When OV⁰ in 3C-SiC at (+0.5, +0.5, 0)% strain is calculated with ΔSCF r²SCAN with transition dipole from the orbitals, the radiative lifetime is 29.1 ns.